Computed values

Crystal & Symmetry & Functional & Result \\
\hline
ZnPt$_{3}$Sc$_{4}$ & R$\bar{3}$m & DFT-r2SCAN & ε′(633 nm) -5.5; absorptive part ε$_{2}$ of the complex permittivity for 633 nm light 7.0 \\
Ca2CuAl3 & P63/mmc & DFT-r2SCAN & shear modulus of elasticity 48.4 GPa; Young's modulus (Y) 116 GPa; Poisson's ratio ν 0.20; theoretical density 3.12 g/cc; hydrostatic bulk modulus 64.1 GPa; universal anisotropy factor A$_{U}$ 0.02 \\